DFT results

Formula  Symmetry  Case  Method  Remark  Result  experiment
Mg₂Zn₄S₅Te  P3  neutral Zn-site vacancy (next to 3 S and 1 Te), calculated in a cell of 36 atoms  HSE06  -  theoretical widest gap near the Fermi level 2.345 eV; theoretical gap between filled and empty levels 0.558 eV; net spin moment of the cell 2 μB; largest spin moment on one atom 0.441 μB  -
KCrS2O8  P-3  -  WC  -  theoretical widest gap near the Fermi level 1.998 eV; theoretical gap between filled and empty levels 1.998 eV  -
Ba₄Bi₂O  P2₁/m  neutral H interstitial, calculated in a cell of 28 atoms  AK13  doubtful: the moment doesn't fit the electron count, so bands are partly filled on this k-mesh  theoretical widest gap near the Fermi level 1.692 eV; theoretical gap between filled and empty levels 0.000 eV  -
perovskite ZnGeO₃  Pnma  -  r2SCAN  -  theoretical widest gap near the Fermi level 2.761 eV; theoretical gap between filled and empty levels 2.761 eV  -
In₃Al₃B₂N₈  Cmm2  Cd dopant on an In site (site 2 of 2), substitution level 1/6  PBEsol  -  theoretical widest gap near the Fermi level 0.891 eV; theoretical gap between filled and empty levels 0.000 eV  -
In₇P₄As₃  R3m  -  r2SCAN  -  theoretical widest gap near the Fermi level 0.495 eV; theoretical gap between filled and empty levels 0.495 eV  -
Al₃P₂As  Pm  -  DD-r2SCANH  -  theoretical widest gap near the Fermi level 2.278 eV; theoretical gap between filled and empty levels 2.278 eV  -
BeCdSe₂  Pmn2₁  Mg dopant on a Be site, substitution level 1/8  HSE06  -  theoretical widest gap near the Fermi level 2.373 eV; theoretical gap between filled and empty levels 2.373 eV  -
CsRbTe3  Cc  Sb substituting for Te (5-fold site), 1 in 18  revPBE0  doubtful  theoretical widest gap near the Fermi level 1.497 eV; theoretical gap between filled and empty levels 1.497 eV  -
ScSeS  P-1  neutral Sc vacancy, 36-atom cell  HSE06  -  theoretical widest gap near the Fermi level 1.568 eV; theoretical gap between filled and empty levels 0.000 eV  -
Hf3PtS8  -  neutral Hf vacancy (site 1 of 2) in a sheet, 36-atom cell  r2SCAN  doubtful: the moment doesn't fit the electron count, so bands are partly filled on this k-mesh  theoretical widest gap near the Fermi level 0.998 eV; theoretical gap between filled and empty levels 0.000 eV  -
Li₂MnF₅  C2/c  -  TM  -  theoretical widest gap near the Fermi level 1.378 eV; theoretical gap between filled and empty levels 1.378 eV  -
InAlSe3  -  As substituting for Se (next to 3 Al) in a sheet, 8.33% As  HSEsol  doubtful  theoretical widest gap near the Fermi level 2.025 eV; net spin moment of the cell 1 μB; largest spin moment on one atom 0.178 μB  -
LiO2  P21/c  N substituting for O (4-fold site), 1 in 32  r2SCAN+D3(BJ)-ATM  doubtful: the cell isn't fully relaxed  theoretical widest gap near the Fermi level 0.307 eV; theoretical gap between filled and empty levels 0.307 eV  -
RbTlS  R3m  Na dopant on a Rb site, substitution level 1/12  r2SCAN  -  theoretical widest gap near the Fermi level 1.825 eV; theoretical gap between filled and empty levels 1.825 eV  -
Na₂AcBiSe₄  P2/m  neutral Se-site vacancy (next to 1 Ac, 2 Bi and 3 Na), calculated in a cell of 32 atoms  r2SCAN  -  theoretical widest gap near the Fermi level 0.871 eV; theoretical gap between filled and empty levels 0.719 eV  -
Ba₂GeP₂  P2₁/c  Ag dopant on a Ge site, substitution level 1/8  SG4  -  theoretical widest gap near the Fermi level 0.484 eV; theoretical gap between filled and empty levels 0.000 eV  -
HfGeO4  I41/amd  neutral O vacancy, 36-atom cell  r2SCAN+rVV10  -  theoretical widest gap near the Fermi level 3.515 eV; theoretical gap between filled and empty levels 3.515 eV  -
Cd₃Hg₂SeTe₄  R3m  -  r2SCANh  -  theoretical widest gap near the Fermi level 0.524 eV; theoretical gap between filled and empty levels 0.524 eV  -
Ba2SiS4  Ama2  -  HSE12  -  theoretical widest gap near the Fermi level 4.413 eV; theoretical gap between filled and empty levels 4.413 eV  -
Na₅Co₂S₄Br  I4mm  -  HSE06  -  theoretical widest gap near the Fermi level 3.560 eV; theoretical gap between filled and empty levels 3.560 eV; largest spin moment on one atom 2.412 μB  -
Ga2Ti2O7  P21/c  neutral Ga-on-Ti antisite, 44-atom cell  HSE06  -  theoretical widest gap near the Fermi level 3.736 eV; theoretical gap between filled and empty levels 0.993 eV; net spin moment of the cell 1 μB; largest spin moment on one atom 0.659 μB  -
squaric acid (C₂HO₂)  -  Br dopant on an O site (site 4 of 4), substitution level 1/16  HSE06+D3(BJ)  -  theoretical widest gap near the Fermi level 2.185 eV; theoretical gap between filled and empty levels 1.908 eV; net spin moment of the cell 1 μB; largest spin moment on one atom 0.293 μB  -
ordered Sr₀.₈Ca₀.₂S  I4/mmm  -  r2SCAN  -  theoretical widest gap near the Fermi level 2.888 eV; theoretical gap between filled and empty levels 2.888 eV  -
Mg₃CdZn₂Te₆  P1  Sb dopant on a Te site (site 5 of 6), substitution level 1/24  HSE06  -  theoretical widest gap near the Fermi level 1.238 eV; theoretical gap between filled and empty levels 0.673 eV; net spin moment of the cell 1 μB; largest spin moment on one atom 0.302 μB  -
kyanite (Al₂SiO₅)  P-1  Fe dopant on a Si site (site 2 of 2), substitution level 1/4  HSE06  -  theoretical widest gap near the Fermi level 2.589 eV; theoretical gap between filled and empty levels 1.779 eV; net spin moment of the cell 4 μB; largest spin moment on one atom 3.450 μB  undoped Al2SiO5 (kyanite, P-1): band gap 9.4 eV (300 K, normal-incidence specular reflectance)
Ga6AlAs7  R3  -  RS-DDH  -  theoretical widest gap near the Fermi level 1.401 eV; theoretical gap between filled and empty levels 1.401 eV  -
RbCuO₂  C2/c  -  HSE06  -  theoretical widest gap near the Fermi level 3.004 eV; theoretical gap between filled and empty levels 3.004 eV  -
Sn₂Ge₃S₂Se₃  Cm  -  HISS  -  theoretical widest gap near the Fermi level 0.282 eV; theoretical gap between filled and empty levels 0.282 eV  -
TlAsTe2  R3m  neutral Cu interstitial, 28-atom cell  PBEsol  -  theoretical widest gap near the Fermi level 0.211 eV; theoretical gap between filled and empty levels 0.000 eV  undoped TlAsTe2 (amorphous): optical gap 0.62 eV (300 K)
majindeite (Mg₂Mo₃O₈)  -  -  AM05  doubtful: a label or description may not fit the structure that was computed  theoretical widest gap near the Fermi level 0.836 eV; theoretical gap between filled and empty levels 0.836 eV  -
Pb₄SSe₂Te  R3m  neutral Pb-site vacancy (next to 6 Se), calculated in a cell of 32 atoms  r2SCAN  -  theoretical widest gap near the Fermi level 0.794 eV; theoretical gap between filled and empty levels 0.000 eV  -